Calculated properties

crystal	symmetry	case	method	remark	average distance from the Al site to its 4 nearest neighbors [angstrom]
AlHf4N4	I4/m	using the ScHf4N4 cell parameters	r2SCAN meta-GGA	doubtful: two programs disagree under PBEsol	2.332
AgHg2AlSe2S2	Cm	-	r2SCAN meta-GGA	-	2.355
Al3GaS4Te2	Cm	-	r2SCAN meta-GGA	-	2.388
Ba2SrAl2AsP3	Cm	-	r2SCAN meta-GGA	-	2.452
ordered In0.75Al0.25As0.75Sb0.25	Pm	-	r2SCAN meta-GGA	-	2.561
ordered AlSe0.5S0.5	P2/m	-	HSE06 hybrid DFT	-	2.424
AgAl2S3I	Cm	-	HSE06 hybrid DFT	-	2.309